## Mo2OF4 (space group Cc), (111) surface
r2SCAN+U results
remark: may be polar
specific surface energy: 1.06 J m⁻²